Simulation summary

[DFT (PBEsol)] Au7Zn [P2/m, No. 10], -1.5% uniaxial strain along [010]: distance from zinc to the furthest atom in its first coordination sphere = 2.876 angstrom, average lateral strain = 0.632 %
[DFT (PBE)] PbHg2SSe2 [P-3m1]: cell volume per atom = 25.0 Å3/atom
[r2SCAN meta-GGA] Mg2Cd4S3Se3 [P3m1, No. 156], at 4 GPa: hole eff. mass (directional harmonic avg.) = 0.464 mₑ
[vdW-DF] Li2TiMoO6 [P4/mmm], at 10 GPa: cell volume per atom = 11.2 Å3/atom
[r²SCANh] CsY2CuS4 [Cmcm]: theoretical band gap Eg = 1.85 eV
[PBE0@PBE] MgZnO2 [P3m1, No. 156]: theoretical band gap Eg = 4.14 eV; vs measured: Mg0.5Zn0.5O (alloy): band gap 4.5 eV (film)
[DFT (PBEsol)] BeMg3O4 [P3m1, No. 156]: theoretical minimum vertical band gap = 3.921 eV
[DFT (PBEsol)] MgLaLuO4 [I4mm, No. 107], at 12 GPa: hole eff. mass (directional harmonic avg.) = 2.392 mₑ